crystal; case; method; remark; result
H-Si(100) surface (2×1, 1 H on each dimer atom); "etch step (*Si)2(*SiH)SiF + HF(g) → (*Si)(*SiH)SiF2 + *SiH (HF breaking the Si-Si back bond; biaxially strained by -2%), supercell cross-section 1.14 nm²"; HSE06-D3(BJ)//r2SCAN+rVV10 with a ωB97M-V cluster correction; r2SCAN+rVV10 missed its lab check on barriers; "activation barrier (from the adsorbed state) 1.82 eV; transition-state energy (relative to the separated reactants) 1.48 eV; reverse barrier 2.24 eV"
SiO2(101) surface (α-cristobalite) bearing 4.9 OH/nm² as single silanols; reaction OH* + aniline → NHPh* + H2O (surface group's replacement), periodic surface cell, 1.63 nm²; HSE06-D3(BJ)//r2SCAN+rVV10; not checked against measurements; "activation barrier (from the adsorbed state) 1.77 eV; transition-state energy (relative to the separated reactants) 0.89 eV; reverse barrier (from the adsorbed products) 1.08 eV; overall barrier (largest rise from any state to a later one, desorption included) 1.79 eV"